Computed values

NiCoPI (space group P3m1) was studied in DFT (LDA), where its mean Fermi speed equals 2.812 10⁵ m/s.

ordered VS1.5Te0.5 (space group Imm2) was studied in r2SCAN+rVV10, where its DOS within ~0.4 eV of E_F equals 0.361 states/eV per atom, its spin polarisation in the vicinity of the Fermi level equals -33.93 % and its largest atomic spin magnetic moment equals 1.151 Bohr magnetons.

the indium scandium nitride In5ScN6 (space group P31m) was studied in DFT-PBEsol (remark: doubtful: it includes the strain energy of another functional's geometry), where its E_form equals -0.44 eV atom⁻¹.

Within DFT-PBEsol, AlAsO4 (space group I-4) is found to have a mass per unit volume of 2.776 g cm⁻³, a mean NN distance of 1.706 Å, a cell parameter a of 5.122 Å, a c of 7.566 Å and a mean As-site bond distance (CN = 4) of 1.696 Å. When AlAsO4 (alarsite, P3121) is measured, the density is 3.32 g/cm³.

Within revPBE, AuAlSe2 (space group P3m1) is found to have a DOS within ~0.2 eV of E_F of 0.158 states/eV per atom.

Within AM05, a nanosheet of SnGaSbS4 (remark: doubtful) is found to have an ionization potential of 5.14 eV.

A nanosheet of indium gallium selenide In5GaSe6 (+2.4% biaxial strain in its plane) was studied in TPSS, where its calculated minimum direct energy gap equals 1.279 eV.

Cd8S4Se3Te (space group Pm) (+2% uniaxial strain along [001], other dimensions held) was studied in DFT-PBE, where its strain energy per atom equals 2.712 meV per atom and its σ_uniaxial (tensile > 0) equals 1.510 GPa.

the lanthanum yttrium aluminum oxide LaYAl2O6 (space group I-42m) was studied in GW (G₀W₀@PBE), where its calculated band gap equals 5.27 eV.

Within DFT-PBEsol, MoHfLiNaO6 (space group R3) is found to have an E_form of -2.53 eV atom⁻¹.

the yttrium rhenium oxide Y3ReO8 (space group Cmcm) was studied in DFT-PBE, where its calculated minimum direct energy gap equals 2.024 eV.

MgZnO2 (space group P3m1) (+1.5% biaxial strain in the (0001) plane) was studied in DFT (LDA), where its lattice strain perpendicular to the (0001) planes equals -2.042 %.

the tantalum titanium silicide TaTiSi2 (space group Cmmm) (-2% biaxial strain in the (001) plane) was studied in DFT-PBE, where its calculated band gap equals 0.00 eV.

ordered Ge0.9Si0.1 (space group R3m) (-1.2% biaxial strain in the (0001) plane) was studied in Tersoff (force field), where its strain energy per atom equals 3.861 meV per atom and its mean in-plane stress (negative in compression) equals -2.348 GPa.

GeSn2O3 (space group P2_1/m) was studied in DFT-PBEsol, where its mass per unit volume equals 6.120 g cm⁻³, its mean NN distance equals 2.088 Å, its cell parameter a equals 5.910 Å, its lattice constant b equals 3.912 Å, its c equals 8.427 Å and its lattice parameter β (conventional cell) equals 94.17 deg.

Within DFT (r2SCAN), Ti2V2Si3Ge (space group Pmmm) is found to have a DOS within ~0.2 eV of E_F of 0.584 states/eV per atom.

Within optB88-vdW, a sheet of ZrTe2 is found to have a DOS within ~0.2 eV of E_F of 0.270 states/eV per atom.

Within DFT (LDA), the manganese copper telluride MnCuTe2 (space group P-3m1) is found to have a DOS within ~0.2 eV of E_F of 0.665 states/eV per atom, a mean Fermi speed of 3.867 10⁵ m/s, a spin polarisation in the vicinity of the Fermi level of -12.04 % and a largest atomic spin magnetic moment of 3.677 Bohr magnetons.

the niobium nitride Nb3N2 (space group R-3m) (+2% biaxial strain in the (0001) plane) was studied in DFT-PBE, where its atomic volume equals 12.8 Å³ per atom.

Within DFT (r2SCAN), CaCu5 (space group P6/mmm) (+1% biaxial strain in the (0001) plane) is found to have a DOS within ~0.2 eV of E_F of 0.394 states/eV per atom and a mean in-plane stress (negative in compression) of 1.181 GPa.

the strontium lutetium copper sulfide SrLuCuS3 (space group Cmcm) (+3% biaxial strain in the (001) plane) was studied in DFT-PBE, where its strain energy per atom equals 14.46 meV per atom and its mean in-plane stress (negative in compression) equals 3.561 GPa.

spinel Ni2ZnO4 (spins ferromagnetic) was studied in revPBE, where its net spin moment equals 0.29 μB/atom.

Within rev-vdW-DF2, the titanium rhenium sulfide TiReS4 (space group P-6m2) is found to have an atomic volume of 18.2 Å³ per atom.

Within GLLB-SC, ordered Ge1.5Si1.5N4 (space group P31c) is found to have a calculated minimum direct energy gap of 5.614 eV.